With r2SCAN meta-GGA, we obtain for Ti2ZrCN2 [I4/mmm] (-1.5% biaxial strain in the (110) plane) an a-axis lattice constant of 3.137 Å, a lattice parameter c of 12.86 Å, a density ρ of 5.955 g/cc, a mean nearest-neighbour distance of 2.088 Å, a shortest Zr–neighbor distance in the first coordination shell of 2.193 Å and a distance from zirconium to the furthest atom in its first coordination sphere of 2.243 Å. With GGA-PBEsol, we obtain for tetragonal HfAl2SrO6 [I-42m] an a-axis lattice constant of 5.186 Å, a lattice parameter c of 7.478 Å, a density ρ of 6.870 g/cc and a mean nearest-neighbour distance of 1.975 Å.